Computed values

## orthorhombic AgNbSe₃ (Cmcm)
r2SCAN results
density of electronic states g(E) within roughly 0.2 eV on either side of the Fermi level: 0.070 states/eV per atom

## cubic FeCoAl₂ (Fm3̄m), at 10 GPa
r2SCAN results
density of electronic states g(E) within roughly 0.2 eV on either side of the Fermi level: 0.655 states/eV per atom
mean Fermi velocity ⟨vF⟩: 3.730 10⁵ m/s
polycrystalline shear modulus in the Voigt-Reuss-Hill approximation: 160.8 GPa
E_Hill: 394.3 GPa
C11: 418.2 GPa
C12: 151.2 GPa

## cubic PtSi₂ (Fm3̄m)
HSE06 results
density of electronic states g(E) within roughly 0.2 eV on either side of the Fermi level: 0.188 states/eV per atom
mean Fermi velocity ⟨vF⟩: 8.715 10⁵ m/s

## tetragonal SrIr₂B₂N (I4/mmm), at 5 GPa
mBEEF results
density of electronic states g(E) within roughly 0.2 eV on either side of the Fermi level: 0.313 states/eV per atom

## CaZn2Al2 (I4/mmm)
LDA results
density of electronic states g(E) within roughly 0.2 eV on either side of the Fermi level: 0.353 states/eV per atom

## SrLiZn (P4/nmm)
AM05 results
density of electronic states g(E) within roughly 0.2 eV on either side of the Fermi level: 0.820 states/eV per atom

## hexagonal Nb₄InC₂S (P6̄m2)
r2SCAN-L results
density of electronic states g(E) within roughly 0.2 eV on either side of the Fermi level: 0.409 states/eV per atom

## hexagonal CaMg₃ (P6₃/mmc)
HSE06 results
density of electronic states g(E) within roughly 0.2 eV on either side of the Fermi level: 0.458 states/eV per atom

## tetragonal CoNiSn₄ (P4/mmm)
LDA results
density of electronic states g(E) within roughly 0.2 eV on either side of the Fermi level: 0.439 states/eV per atom

## Zr2Co2Cu (Immm)
r2SCAN results
density of electronic states g(E) within roughly 0.2 eV on either side of the Fermi level: 0.852 states/eV per atom

## tetragonal MoCo₂B₂ (I4/mmm), lattice parameters set to NbCo₂B₂ values
r2SCAN+rVV10 results
density of electronic states g(E) within roughly 0.2 eV on either side of the Fermi level: 0.576 states/eV per atom

## trigonal Ga₃AlN₂P₂ (P3m1), +1.5% [112̄0] uniaxial strain
PBEsol results
density of electronic states g(E) within roughly 0.2 eV on either side of the Fermi level: 0.084 states/eV per atom
elastic strain energy: 1.298 meV per atom
uniaxial tensile stress (negative in compression): 1.876 GPa

## tetragonal Zn₅InGe (P4/mmm), lattice parameters set to Au₅InGe values
WC results
remark: doubtful
density of electronic states g(E) within roughly 0.2 eV on either side of the Fermi level: 0.255 states/eV per atom

## TiCoSi (P-62m), +2.4% uniaxial strain along [11-20], other dimensions held
LDA results
density of electronic states g(E) within roughly 0.2 eV on either side of the Fermi level: 0.785 states/eV per atom
elastic strain energy: 7.608 meV per atom
uniaxial tensile stress (negative in compression): 7.656 GPa

## rhombohedral Sc₂SiTe (R3̄m)
AM05 results
density of electronic states g(E) within roughly 0.2 eV on either side of the Fermi level: 0.217 states/eV per atom
mean Fermi velocity ⟨vF⟩: 5.701 10⁵ m/s

## orthorhombic Mn₂RhB₂ (Cmmm), +1.5% shear deformation between [010] and [001]
HSE12s results
density of electronic states g(E) within roughly 0.2 eV on either side of the Fermi level: 0.222 states/eV per atom
spin polarization P close to the Fermi level: 9.11 %
max. atomic spin moment ms: 4.143 μB

## rhombohedral Bi₂In₂S (R3̄m)
r2SCAN results
density of electronic states g(E) within roughly 0.2 eV on either side of the Fermi level: 0.449 states/eV per atom

## tetragonal V₇Re (I4/mmm)
OFR2 results
density of electronic states g(E) within roughly 0.2 eV on either side of the Fermi level: 1.385 states/eV per atom

## trigonal Ti₃S₂Se₄ (P3̄m1), lattice parameters set to Ge₃S₂Se₄ values
r2SCAN+rVV10 results
density of electronic states g(E) within roughly 0.2 eV on either side of the Fermi level: 0.231 states/eV per atom

## rhombohedral Sr₂Pd₃Ge (R3̄m)
HSEsol results
density of electronic states g(E) within roughly 0.2 eV on either side of the Fermi level: 0.318 states/eV per atom
polycrystalline shear modulus in the Voigt-Reuss-Hill approximation: 25.58 GPa
E_Hill: 69.93 GPa
C11: 138.3 GPa
C12: 53.18 GPa
C13: 62.70 GPa

## orthorhombic Al₂Sn₂Se₃S (Fmm2), -4.5% [010] uniaxial strain
PBEsol results
density of electronic states g(E) within roughly 0.2 eV on either side of the Fermi level: 0.229 states/eV per atom
elastic strain energy: 5.718 meV per atom
uniaxial tensile stress (negative in compression): -1.931 GPa

## orthorhombic Ta₅Pt (Cmmm)
HSEsol results
density of electronic states g(E) within roughly 0.2 eV on either side of the Fermi level: 0.487 states/eV per atom

## tetragonal HfZr₂Rh (P4/mmm)
PBEsol results
density of electronic states g(E) within roughly 0.2 eV on either side of the Fermi level: 1.040 states/eV per atom
mean Fermi velocity ⟨vF⟩: 2.919 10⁵ m/s
polycrystalline shear modulus in the Voigt-Reuss-Hill approximation: 49.53 GPa
E_Hill: 132.1 GPa
C11: 192.4 GPa
C12: 113.7 GPa

## tetragonal SrZrCu₂ (P4/mmm)
r2SCAN+SOC results
density of electronic states g(E) within roughly 0.2 eV on either side of the Fermi level: 0.825 states/eV per atom
mean Fermi velocity ⟨vF⟩: 3.422 10⁵ m/s